Task: estimate the HISS result for a neutral C monovacancy (site 1 of 2) in Ti$_3$VC$_3$ in Cmcm, orthorhombic (28-atom supercell).
Answer: density of states within about 0.4 eV of the Fermi level 0.263 states/eV per atom

Task: estimate the AM05 result for HfTiN in P3m1.
Answer: density of states within about 0.4 eV of the Fermi level 0.773 states/eV per atom

Q: What does vdW-DF-C09 give for neutral Ge on the Ni site (site 2 of 3) in Y$_2$Ni$_4$SnGe$_3$ in P-4m2, tetragonal (30-atom supercell)?
A: The density of states within about 0.4 eV of the Fermi level is 0.487 states/eV per atom.

Q: What does TASK give for a Ge substitutional on Ta in 2H-TaSe$_2$ in P6$_3$/mmc, hexagonal (substituted fraction x = 1/8) (remark: doubtful: the cells may differ in a second way, such as a distortion that only some of them made, so their differences needn't come from the stated change)?
A: The density of states within about 0.4 eV of the Fermi level is 0.467 states/eV per atom.